First-principles data

Calculations on InSe (Pnnm) with r2SCAN+rVV10 yield a B/G of 1.59, a longitudinal sound velocity of 3.10 km/s, a transverse wave speed cT of 1.82 km/s, an average acoustic velocity of 2.01 km/s, a T_Debye of 202 K and a glass limit of κ_lat of 0.42 W/(m K). Measurements on InSe (hexagonal) find a Debye temperature of 190 K. Calculations on Sc3Mg2In (P-3m1) with DFT-r2SCAN yield a Sc 3d electron count per atom (filled states) of 2.0, a DOS-weighted average of E − EF over occupied Sc 3d states of -1.10 eV, an In 5s electron count per atom (filled states) of 1.3, a DOS-weighted average of E − EF over occupied In 5s states of -5.89 eV, an In 5p electron count per atom (filled states) of 3.2 and a DOS-weighted average of E − EF over occupied In 5p states of -2.11 eV. With DFT-r2SCAN, we obtain for tetragonal AlAg₃ (No. 139) a mean Bader effective charge QB of Ag of -0.34 e and a mean Bader effective charge QB of Al of 1.03 e. Calculations on monoclinic ZrRb₂Si₂O₇ (No. 11) with DFT-r2SCAN yield an electron DOS effective mass of 1.4 mₑ, an electron effective density of states (Nc) at 300 K of 4.3e+19 cm⁻³, an E_CB2 − E_CB1 of 0.14 eV, a hole mass of 2.4 mₑ, a hole density-of-states effective mass of 3.6 mₑ and a 300 K effective density of valence-band states NV of 1.7e+20 cm⁻³. With DFT-r2SCAN, we obtain for cubic Zn₂Zr₃O (No. 213) an atomic volume of 16.2 Å³ per atom. Calculations on orthorhombic Ga₅Ti₃ (No. 63) with DFT-r2SCAN yield an average interband ε₂ between 800 and 2500 nm of 36. With DFT-r2SCAN, we obtain for YbThGe2O7 (C2) a color coordinate L* of 32, a redness (a*) of 6, a CIELAB b* of -2 and a metric chroma C*ab of 7. Calculations on La3Al2MoO9 (P-3m1) with r2SCAN+U yield an electron mass m* in the basal (ab) plane of 0.66 mₑ and an electron m* (∥ c) of 0.64 mₑ. With r2SCAN+U, we obtain for rhombohedral PuUCl₆ (No. 148) an atomic volume of 31.4 Å³ per atom. With DFT-r2SCAN, we obtain for Pu2ZnSi3 (Fmmm) an orbital-resolved DOS at EF for Pu 6d (eV⁻¹ per Pu atom) of 0.35, an orbital-resolved DOS at EF for Pu 5f (eV⁻¹ per Pu atom) of 1.67, an orbital-resolved DOS at EF for Zn 3d (eV⁻¹ per Zn atom) of 0.012 and an orbital-resolved DOS at EF for Si 3p (eV⁻¹ per Si atom) of 0.10. With DFT-r2SCAN, we obtain for monoclinic Zr₄EuCa₃O₁₂ (No. 6) a conduction-band effective mass of 0.99 mₑ. Calculations on tetragonal Ni₂NdSi₂ (No. 139) with DFT-r2SCAN (remark: 4f levels left out) yield a computed energy gap of 0.00 eV.